DFT results

compound & symmetry & method & surface energy per unit area [J/m²] \\
\hline
(20$\bar{1}$) Na$_{2}$CN$_{2}$ surface & No. 12 & DFT-r2SCAN & 0.37 \\